Simulation summary

rhombohedral ordered Hf₀.₅Zr₀.₅N (101̄7) surface (space group R3̄m) | r2SCAN+rVV10 | surface energy 2.44 J/m²
hexagonal Nb₂FeCo₃ (101̄1) surface (space group P6₃/mmc) | r2SCAN meta-GGA | surface energy 2.71 J/m²